Simulation summary

With optB88-vdW//rev-vdW-DF2, we obtain for the reaction Ru(EtCp)(dmpd)* → Ru(dmpd)* + (EtCp)* on Ru(0001) precovered with 3.8 NH per nm² (1.59 nm² cell, dmpd: 2,4-dimethylpentadienyl) (remark: the same calculation in rev-vdW-DF2 missed its lab check on clean surfaces' barriers; the saddle is mainly another motion than the bond's breaking) a transition-state energy relative to the adsorbed reactant of 1.17 eV.
Calculations on the decomposition of surface-bound CCHCHC(O)CHC to surface-bound CCHC(O)CHCC and hydrogen adatom on Mo(110) with rev-vdW-DF2 (remark: this method missed its lab check) yield a transition-state energy relative to the adsorbed reactant of 0.86 eV.